| Formula | Space group | Theory | Calculated band gap [eV] |
|---|---|---|---|
| tetragonal Ti2Ni2In | P4/mbm, tetragonal | PBEsol+SOC | 0.00 |
| cubic ZrFeCo4 | F-43m, cubic | GAM | 0.00 |